Calculated properties

formula & space group & case & theory & remark & result \\
\hline
RhH(PF3)4(ads) → RhH(PF3)3(ads) + PF3(ads) on Rh(111) & - & - & rev-vdW-DF2 & this method missed its lab check; an adsorbed state has a lower form, perhaps behind a barrier; no saddle was found on the path & forward barrier on the proposed reaction coordinate, measured from the adsorbed reactant 0.00 eV \\
otherwise clean mixed-dimer InP(001)-(2×4) surface & - & reaction H2(g) + CH3* → H* + CH4(g) (exchange with a surface group; the molecule's H atom bonds to the surface group's C atom, and the rest of the molecule stays on the surface) at a surface In atom, with an H-terminated P neighbour, 2.77 nm² supercell & rev-vdW-DF2//r2SCAN+rVV10 & not checked against measurements & energy of adsorption before reaction, with negative values for bound states -0.05 eV; ΔE_rxn from the separated reactants to the separated products -0.41 eV; energy of the adsorbed products relative to the separated reactants, before desorption -0.51 eV; energy needed to release the adsorbed product into the gas phase 0.10 eV \\
electron-impact fragmentation of SiFCl2 gas into the cation SiCl2⁺ and the atomic anion F⁻ & - & - & r2SCAN-D4//ωB97X-D3(BJ) & not checked against measurements & thermochemical reaction threshold ΔE(0 K) 10.93 eV \\
a 6-atom Ru cluster on α-cristobalite SiO2(101) with 4.9 NH2 per nm² & - & lowest form found, unreacted with the surface & DFT (PBEsol) & the same calculation in r2SCAN+rVV10 missed its lab check; may include a change of the surface itself; an atom lies within the surface; includes the cost of raising sunken adatoms to the surface; the surface is metastable, as it has a lower form & energy gain per atom on clustering of isolated adatoms (positive if clustering is favorable) 1.64 eV; E_(N−1) + E_1 − E_N (adsorbed clusters and isolated adatom) 2.82 eV \\
bare NiSi(010), in the setting Pnma, whose b is the shortest axis & - & F atom (bonded to Si of the surface) of reacted CH2F2 (split into CH2F (on Si) and F (on Si)), coverage 0.89 per nm² & RPBE ΔSCF on r2SCAN+rVV10 geometries & its lab check passed, but had no case like this; the thin slab distorts; the surface is metastable, as it has a lower form; other products may be lower & F 1s binding energy (referenced to the Fermi level, calibrated to one measured line) 685.05 eV \\
intermediate state in Zr-O bond cleavage by HCl(aq) in ZrO2 modeled as the cluster Zr(OH)2F-OZr(OH)3 & - & 3 further explicit waters, etchant at 1 mol/L, its parts already together, a path on which the metal first binds the new group; at this point: with the bond whole and a new group other than water on the metal & ωB97M-V/SMD//B3LYP-D4 & - & Wiberg index of the scissile Zr–O bond to the leaving group 0.44; intrinsic atomic orbital (IAO) charge on the Zr center 1.68 e; IAO partial charge of the leaving oxygen atom -0.83 e; WBI(Zr–Cl, new bond) 0.58 \\
cobalt metal & P63/mmc & uniaxial tension along [2-1-10] superimposed on a constant hydrostatic pressure of 4 GPa, other stress components relaxed, stress and strain relative to the hydrostatic state & DFT (PBEsol) & - & ε_trans (⊥ load, ⊥ [0001]) at ε_axial = +1% -0.4 %; ε_trans (⊥ load, ⊥ [0001]) at ε_axial = +2.5% -1.1 %; ε_trans (⊥ load, ⊥ [0001]) at ε_axial = +5% -2.2 %; ε_trans (⊥ load, ⊥ [0001]) at ε_axial = +6.2% -2.7 %; ε_trans (⊥ load, ⊥ [0001]) at ε_axial = +7.5% -3.3 %; ε_trans (⊥ load, ⊥ [0001]) at ε_axial = +8.4% -3.8 % \\
iridium & Fm-3m & densely packed, square-faceted A step on the (111) facet, non-reconstructed, one atomic layer in height & RPBE on rescaled PBEsol geometries & not checked against measurements; not resolved from the numerical error & step interaction parameter A (E_int/L = A/w² for step length L and terrace width w) 269 meV Å \\
cubic diindium trioxide & - & pair made of the O self-interstitial and a Si-on-In substitution (O_i–Si_In), charge 0, spin 1/2, on the In site with 6 O at a mean 2.19 Å, about C1 symmetry, nucleus: O with 1 Si at 1.68 Å and 3 In at 2.15 to 2.36 Å, 4.56 Å from the atom with the most spin & r2SCAN on HSE06 geometries & this charge is never the stable one; in a test radical the isotropic part was over 25% off the all-electron value & isotropic hyperfine parameter a for ¹⁷O -11.7 MHz; electron–nuclear dipolar coupling constant T for ¹⁷O (A∥ = A_iso + 2T) -4.83 MHz \\
4-layer stack of InSe in AbbA BccB CbbC BaaB stacking & - & stacking listed bottom to top, anions in uppercase & r2SCAN+rVV10 & - & lattice constant set equal to that of the freestanding monolayer 4.005 Å \\
a free-standing (110) film of 8 cation layers cut from monoclinic (P21/c) ZrO2 & - & with 1 HF taken up on each face per 39 Å² cell & r2SCAN on r2SCAN+rVV10 geometries & not checked against measurements & surface energy per unit area (mean of both faces, relative to the crystal and free HF at 0 K) 0.5 J/m^2; total energy referenced to the bulk monoclinic (P21/c) crystal and isolated HF molecules at T = 0 K 150.0 meV per cation; mean HF uptake energy per molecule, relative to the adsorbate-free film (negative if downhill) -2.388 eV \\
La/Ta co-substituted HfO2 (monoclinic, P21/c) with cation fractions of 3.12% and 3.12%, respectively & - & zero pressure, one Hf30LaTaO64 SQS & r2SCAN+rVV10 & - & mean La charge state from Bader partitioning, positive for electron loss 2.14 e; mean Hf charge state from Bader partitioning, positive for electron loss 2.72 e; mean Ta charge state from Bader partitioning, positive for electron loss 3.04 e; mean O charge state from Bader partitioning, positive for electron loss -1.36 e \\
cyclo[CCHCH(O)CHCH]* → cyclo[CCCH(O)CHCH]* + H* on Mo(321) & - & - & optB88-vdW//rev-vdW-DF2 & not checked against measurements & reaction energy E_rxn, non-interacting separate adsorbates -0.78 eV \\
tungsten monocarbide & P-6m2 & O in an interstitial position (O_i), energetically preferred site, O with 3 W and 6 C neighbors, H2O as the O source, H2 released & r2SCAN meta-GGA & not checked against measurements & solution energy E_sol excluding zero-point energy 4.51 eV; E_sol (with ZPE) 4.35 eV \\
amorphous InGaZnO4 of low density (5.24 g/cm³) & - & O atom (bonded to 1 In and 2 Ga at 1.87 to 2.20 Å), defect-free, quenched sample 7 & LAK on r2SCAN geometries & such values missed their lab check; a learned potential made the glass & ¹⁷O NMR quadrupolar coupling parameter C_Q 2.98 MHz \\
aluminium nitride & P63mc & (10-10) cleavage through a layer of substitutional Be on Al sites, wurtzite phase, Be areal density 1.62 nm⁻², i.e. 1 per 4 in-plane primitive cells, no net charge, cleavage between atomic layers separated by 1.79 Å, mixed Al/N termination on each side & r2SCAN meta-GGA & - & maximum local magnetic moment at large rigid separation 0.56 μB \\
OH-terminated amorphous Al2O3 (7.2 OH nm⁻²) & - & reaction Mo(cht)(CO)3 → Mo(cht)(CO)2* + CO (Mo(cht)(CO)3 = tricarbonyl(cycloheptatriene)molybdenum), A = 1.11 nm² per cell & HSE06-D3(BJ)//r2SCAN+rVV10 & not checked against measurements; one patch of a glass that a learned potential made; the slab has a lower form & ΔE, separated reactants → adsorbed products -0.37 eV; ΔE_rxn (separated reactants → separated products) -0.05 eV; energy cost of desorbing the volatile by-product 0.32 eV \\
anatase TiO2 supercell of 8 formula units with 2 Ti replaced by Al and 1 O vacancy & - & lowest-energy arrangement considered, -2% biaxial epitaxial strain, (001) film, SG P1 & r2SCAN+rVV10 & not checked against measurements; the anatase cell is partly reconstructed; functionals give different forms of the anatase cell & mean distance between aluminum and its coordinating neighbours 1.823 Å; length of the shortest bond to any aluminum atom 1.774 Å; effective coordination number of Al 4.7; maximum displacement of aluminum atoms from their ideal sites 0.29 Å; mean distance between titanium and its coordinating neighbours 1.946 Å; length of the shortest bond to any titanium atom 1.791 Å \\
[Ni(C2H7NO)(H2O)4]²⁺ + C2H7NO = [Ni(C2H7NO)2(H2O)2]²⁺ + 2 H2O (aqueous) & - & ligand, in any protonation state: ethanolamine & PBE0-D3(BJ)/SMD//B3LYP-D4 with 12 explicit outer waters & the same calculation in ωB97M-V/SMD missed its lab check; the method's mean absolute error on like measurements is 2.2 log units & log K for binding at 25 °C 3.6 \\
amorphous Si3N4 with 4.3 NH2 and 4.3 NH per nm² & - & reaction [C4H7O2]* + Mo(CO)6 → [C4H7O2]Mo(CO)5* + CO at a full inhibitor layer of butanoic acid (bound by nPrCOOH + NH2* → C4H7O2* + NH3; 4.3 per nm²), 1.16 nm² cell, gas at 10 Pa & transition-state theory on optB88-vdW//r2SCAN+rVV10 & not checked against measurements; its edge-sharing tetrahedra may be unusually reactive; one patch of a glass that a learned potential made; the slab has a lower form; with estimated vibrations & log10(r_net / s⁻¹) per site at 150 °C, competing reactions neglected -8.7; log10(r_net / s⁻¹) per site at 250 °C, competing reactions neglected -7.1; log10(r_net / s⁻¹) per site at 350 °C, competing reactions neglected -6.0 \\
OH-terminated amorphous HfO2 (6.7 OH nm⁻²) & - & methoxo(methyl)bis(methylcyclopentadienyl)hafnium adsorbed on a full inhibitor layer of acetic acid (bound by AcOH + OH* → C2H3O2* + H2O; 6.7 per nm²), at a gas pressure of 10 Pa, in a 1.19 nm² simulation cell & transition-state theory on HSE06-D3(BJ)//r2SCAN+rVV10 & not checked against measurements; one patch of a glass that a learned potential made; with estimated vibrations & log₁₀ of the equilibrium fractional surface coverage of the undissociated molecule at 250 °C, reactions excluded -6.8 \\
the aqueous conversion of [Y(HO2)(H2O)6]²⁺ (distorted dodecahedral, singlet, ligand bound by 1 O and 1 OH, protonated at coordinated O) to [Y(HO2)(H2O)7]²⁺ (dodecahedral, singlet, ligand bound by 1 O, protonated at O) & - & balanced by liquid water; ligand, in any protonation state: peroxide & LC-ωPBE-D3(BJ)/SMD//B3LYP-D4 with no outer waters & not checked against measurements & change in standard Gibbs free energy at 25 °C 19.2 kJ/mol \\
the reaction cyclo[C(CHC)CCCHCH]* → cyclo[CCCCHCH]* + CHC* on Al-terminated RuAl(100) & - & - & RPBE//rev-vdW-DF2 & - & E_a from the adsorbed reactant 1.69 eV \\
rupture of the Si–N linkage of Si(NH2)2(OH)–NH2 (a molecular model of silicon nitride) by HF and H3O⁺ acting together in water & - & 3 additional explicit water molecules, 1 M preassociated etchant, associative pathway & ωB97M-V/SMD//B3LYP-D4 & this method missed its lab check & G(reactant complex) − G(separated reactants) at 25 °C -32.2 kJ/mol; G_rel of the 1st TS (forming Si–F bond, 25 °C, zero at separated reactants) -21.4 kJ/mol; Gibbs free energy of the intermediate (adduct) relative to the separated reactants at 25 °C -126.9 kJ/mol; G_rel(TS2) at 25 °C (Si–N bond rupture, isolated reactants = 0) -79.1 kJ/mol; G_rel of the product complex (25 °C, reference: infinitely separated reactants) -184.1 kJ/mol \\